Computed values

PBEsol+D4 gives a sheet of InGaTe2 a calculated Eg^dir of 1.397 eV.
HSE06+D3(BJ) gives a 2D slab of InGaSSe (two layers, turned 180°, Se over In) a calculated Eg^dir of 2.181 eV.
HSE06@PBE gives a 2D slab of GeSe (two layers, parallel, Ge over Se) a calculated Eg^dir of 2.543 eV.
PBEsol predicts that a 2D slab of MoTe₂ (two layers, parallel, Te over Mo) has a calculated Eg^dir of 1.023 eV.
HSE06 gives a 2D slab of MoSeTe (two layers, parallel, Se over a hollow) a calculated Eg^dir of 1.201 eV.